- [Ga(C6H15NO3)(H2O)5]³⁺ dissolved in water, octahedral, singlet, ligand bound by 1 alcohol O, protonated at alcohol O ×2 and amine N; ligand, in any protonation state: triethanolamine: ωB97M-V/SMD//B3LYP-D4 with no outer waters Wiberg bond order from Ga to the ligand's alcohol O 0.63, lowest Wiberg bond order from Ga to water 0.35, highest Wiberg bond order from Ga to water 0.40